Calculated properties

crystal & symmetry & system & method & remark & result \\
\hline
wurtzite AlN with Li on 8.33% of the cation sites and V on 8.33% of the cation sites & - & stress-free, one quasi-random Al40Li4V4N48 cell, single domain & hybrid DFT (HSE06) & not checked against measurements; only r2SCAN+rVV10 found the lowest electronic state & elastic constant C11 343 GPa; elastic constant C12 135 GPa; elastic constant C13 107 GPa; elastic constant C33 259 GPa; elastic constant C44 106 GPa \\
the gas-phase dissociative electron attachment e⁻ + TiH → Ti + H⁻ & - & - & r2SCAN-D4//ωB97X-D3(BJ) & not checked against measurements; a ground state's spin is unsure & thermochemical threshold energy at 0 K 2.31 eV \\
bare Ru(0001) vs. a-SiO$_2$ (4.1 OH/nm²) & - & initial uptake of (2,4-dimethylpentadienyl)(ethylcyclopentadienyl)ruthenium after the inhibitor 3-hexyne (100 Pa; a layer with a one-molecule gap in each cell wherever it stays), precursor at 10 Pa & transition-state theory on rev-vdW-DF2//r2SCAN+rVV10 (no better than guessing on published processes) & this method missed its lab check on sticking probabilities; first steps on ideal surfaces, not a film's selectivity; one patch of a glass that a learned potential made; the slab has a lower form; this approach missed its lab check on selectivity; uptake on Ru(0001) is rough; uptake on SiO2 is rough & log10 of the uptake rate on Ru(0001) over that on SiO2 (250 °C) -4.7; log10 of the uptake rate on Ru(0001) over that on SiO2 (350 °C) -4.9 \\
α-Al$_2$O$_3$ & R$\bar{3}$c & substitutional phosphorus impurity at the oxygen site (PO) & DD-RSH-CAM & - & distance from the P atom to its nearest neighbour, O (charge +3) 1.64 Å; displacement of the P atom from the lattice site (charge +3) 1.35 Å; distance from the P atom to its nearest neighbour, O (charge +1) 1.79 Å; displacement of the P atom from the lattice site (charge +1) 0.40 Å; distance from the P atom to its nearest neighbour, Al (charge 0) 2.11 Å; displacement of the P atom from the lattice site (charge 0) 0.19 Å \\
decomposition of adsorbed CHC to adsorbed CH and adsorbed atomic carbon on the Co(0001) surface & - & - & r2SCAN+rVV10//rev-vdW-DF2 & not checked against measurements & reaction energy (each species adsorbed separately) 1.23 eV \\
CH$_3$CH(CH$_3$)OH(ads) → CH$_3$CH(CH$_2$)OH(ads) + H(ads) on the Ni(111) surface & - & - & r2SCAN+rVV10//rev-vdW-DF2 & not checked against measurements & reaction energy (each species adsorbed separately) 0.12 eV \\
rupture of the silicon–chlorine bond in Si(OSiH$_3$)(OH)$_2$-Cl (a molecular model of SiO$_2$ with residual chlorine) by the OH⁻ ion in aqueous medium & - & 3 further explicit waters, etchant at 1 mol/L, direct path with no adduct & LC-ωPBE-D3(BJ)/SMD//B3LYP-D4 & this method missed its lab check; the change with temperature is unreliable & log10 of the Eyring rate per bond in s⁻¹ (80 °C, 1 mol/L of etchant) 5.3 \\
N_O defect in amorphous InGaZnO$_4$ with a low mass density of 5.24 g cm⁻³ & - & at an O site originally bonded to Ga at 1.83 Å, Zn at 1.98 Å, In at 2.05 Å & DD-PBE0 & a learned potential made the glass; not checked against measurements, and a related check on crystals missed; a single hole may be bound too weakly; one site in one model & transition level below conduction band (+1/0) 2.53 eV; transition level below conduction band (0/-1) 1.40 eV; transition level above valence band (+1/0) 1.20 eV; transition level above valence band (0/-1) 2.33 eV \\
the gas-phase dissociation BMeCl⁻ → BCl + CH3⁻ & - & - & ωB97M-V//ωB97X-D3(BJ) & not checked against measurements & dissociation energy at 0 K 3.33 eV \\
gas-phase dissociative ionization e⁻ + InMe(SMe) → InMe + SMe⁺ + 2 e⁻ & - & - & CCSD(T)//ωB97X-D3(BJ) & not checked against measurements & thermochemical threshold energy at 0 K 10.73 eV \\
individual Xe atom on a suspended, defect-free hexagonal bilayer SiO$_2$ membrane & - & in its physisorption well & r2SCAN+rVV10 & - & distance from the sheet's mid-plane 4.93 Å; Bader charge of Xe 0.01 e; shortest distance from the guest Xe to the sheet's O 3.80 Å; largest displacement of an atom of the sheet 0.05 Å; net spin moment 0.00 μB \\
oxygen adatom on N(CH$_3$)$_2$-precovered molybdenum (110) (4.5 × 10¹⁴ N(CH$_3$)$_2$ per cm²) & - & 1.12 nm² cell & optB88-vdW//rev-vdW-DF2 & the same calculation in rev-vdW-DF2 missed its lab check on clean surfaces & formation energy (against H2O(g) and H2(g)) -1.79 eV; change in adsorption energy from the clean surface (positive if weaker) 0.12 eV \\
CH$_3$CCH on Co/Si-terminated CoSi$_2$(110) & - & - & detailed balance with unit sticking on optB88-vdW//rev-vdW-DF2 & the same calculation in rev-vdW-DF2 missed its lab check on binding energies & log10 of the desorption rate constant in s⁻¹ (200 °C) -7.3; log10 of the desorption rate constant in s⁻¹ (300 °C) -2.9; log10 of the desorption rate constant in s⁻¹ (400 °C) 0.1 \\
electron-impact fragmentation of SiF$_2$(NH$_2$)$_2$ gas into the positive ion SiF$_2$(NH$_2$)⁺ and the negative ion NH$_2$⁻ & - & - & PBE0-D3(BJ)//ωB97X-D3(BJ) & not checked against measurements & thermochemical threshold energy at 0 K 11.95 eV \\
wurtzite GaN & P63mc & F on N's site next to F on N's site, charge +2, atom: Ga with 2 N at 1.92 to 1.93 Å, 1 F at 2.03 Å and 1 Ga at 2.45 Å, 1.6 Å from the defect & HSE06 ΔSCF on r2SCAN geometries & such values missed their lab check, which had only other elements & core-level Ga 2p binding-energy shift (relative to the perfect crystal) 1.04 eV \\
amorphous Na2Si2O5 & - & reaction Na-O + H2O → Na-OH + H-O of one molecule with one Na-O bond, at one 2.23 Å bond picked as typical, with the attacked Na bonded to 5 O, and the leaving O to 1 Si and 3 Na at angles of 97°, 97° and 134° to the bond, with the molecule beside it, before it reacts & r2SCAN+rVV10 & a learned potential made the glass; other bonds change too & Bader charge of the attacked Na 0.87 e; Bader charge of the leaving O -1.61 e; Bader charge of the molecule's O -1.35 e; Bader charge of the transferred H 0.61 e \\
aqueous-phase Si–O bond scission in the SiO$_2$ model cluster Si(OSiH$_3$)$_2$F-OSiH$_3$ by H2O with the assistance of H$_2$PO$_4$⁻ & - & 3 further explicit waters, etchant at 1 mol/L, associative path & ωB97M-V/C-PCM//B3LYP-D4 & this method missed its lab check & Gibbs energy of the reactant complex relative to the separated reactants (25 °C) 24.9 kJ/mol; Gibbs energy of the first transition state relative to the separated reactants (Si-O forms, 25 °C) 48.8 kJ/mol; Gibbs energy of the first intermediate relative to the separated reactants (adduct, 25 °C) 44.6 kJ/mol; Gibbs energy of the second transition state relative to the separated reactants (H transfer, 25 °C) 37.9 kJ/mol; Gibbs energy of the second intermediate relative to the separated reactants (adduct, 25 °C) 34.9 kJ/mol; Gibbs energy of the third intermediate relative to the separated reactants (adduct, 25 °C) 50.2 kJ/mol \\
amorphous In-Ga-Zn oxide (In:Ga:Zn = 10:1:1) & - & O atom (bonded to 3 In and 1 Ga; to 3 In without the defect; 3.56 Å from the defect) at interstitial H (charge -1; as a hydroxyl; nearest metals In at 2.4 Å, In at 2.5 Å, In at 2.6 Å, In at 2.7 Å and In at 2.9 Å) & HSE06 on r2SCAN geometries & such values missed their lab check; a learned potential made the glass; the structure isn't a minimum in HSE06; it may ionize in a larger cell; metals trap two of the electrons, and in HSE06 such forms are almost never as stable as charge +1; includes a lasting rearrangement of the glass & quadrupole coupling C_Q of ¹⁷O -2.49 MHz \\
β-Si$_3$N$_4$ & - & substitutional carbon impurity at the silicon site next to a substitutional oxygen impurity at the nitrogen site (CSi–ON), charge 0, spin 1/2, on the N site with 3 Si at a mean 1.73 Å, about Cs symmetry, nucleus: O with 2 Si at 1.64 Å, part of the defect, 2.79 Å from the atom with the most spin & r2SCAN on HSE06 geometries & in a test radical the isotropic part was over 25% off the all-electron value & isotropic ¹⁷O hyperfine coupling a 0.17 MHz; axial ¹⁷O hyperfine coupling b (A∥ = a + 2b) -0.41 MHz \\
the reaction CH3CCHCCH2* → CH2CCHCCH2* + H* on Al/Ni-terminated NiAl(110) & - & - & harmonic transition-state theory on rev-vdW-DF2 & this method missed its lab check on barriers & log10 of the forward rate constant in s⁻¹ (200 °C) 6.6; log10 of the forward rate constant in s⁻¹ (300 °C) 7.7; log10 of the forward rate constant in s⁻¹ (400 °C) 8.5; log10 of the backward rate constant in s⁻¹ (300 °C, per site at unit coverages) 8.2 \\
Ca + Te system (two neutral atoms in free space) & - & lowest electronic state found & scalar-relativistic r2SCAN & - & highest occupied orbital energy (0.25 Å apart) -3.03 eV; highest occupied orbital energy (0.3 Å apart) -4.28 eV; highest occupied orbital energy (0.35 Å apart) -4.43 eV; highest occupied orbital energy (0.4 Å apart) -4.41 eV; highest occupied orbital energy (0.45 Å apart) -4.30 eV; highest occupied orbital energy (0.5 Å apart) -3.55 eV \\
a-SiO$_2$ & - & reaction Si-O + NH3 → Si-NH2 + H-O of one molecule with one Si-O bond, lowest found in a search over such bonds & r2SCAN+rVV10 & this method missed its lab check on reaction energies; a learned potential made the glass & reaction energy (from the free gas and the empty glass, negative if favourable) -0.37 eV \\
B-Ta2O5 & C2/c & Al on Ta's site & r2SCAN with HSE06 band edges & such peaks were too low in GaN & emission peak if radiative (electron capture at charge -1) 1.68 eV \\
SbO⁻ formation by electron attachment to gas-phase SbOF with loss of a neutral fluorine atom & - & - & r2SCAN-D4//ωB97X-D3(BJ) & not checked against measurements & thermochemical threshold energy at 0 K 3.05 eV \\